Simulation summary

Crystal	Space group	System	Method	Calculated E_gap [eV]	experiment
monoclinic GeSi2N4	P21/m	+3% shear strain between [010] and [100]	PBE0@PBE	5.71	-
trigonal GaAlSbBi	P3m1	-0.75% biaxial strain in the (0001) plane	GGA-PBE	0.00	-
tetragonal barium indium niobate (Ba2InNbO6)	P4/mmm	+3% biaxial strain in the (001) plane	GGA-PBEsol	0.29	-
orthorhombic ordered Ga0.4Al0.6P0.4As0.6	Imm2	-3% biaxial strain in the (100) plane	r²SCAN	1.30	-
zinc-blende ZnTe	-	+1% biaxial strain in the (110) plane	GGA-PBEsol	1.11	unstrained ZnTe (F-43m): band gap 2.26 eV (bulk)
rhombohedral lanthanum titanium scandium oxide (LaTiSc2O6)	R32	-	GGA-PBEsol	0.00	-
orthorhombic strontium aluminum zirconium oxide (SrAl2ZrO6)	Imm2	-0.8% biaxial strain in the (001) plane	HSE06@PBE	5.45	-
tetragonal lanthanum indium nitride (LaInN2)	P4/mmm	-	HSEsol	0.00	-